Simulation summary

Compound & Symmetry & Method & a-axis lattice constant [Å] & lab value \\
\hline
KH & Fm-3m & SCAN & 5.626 & a = 5.7 Å (B1) \\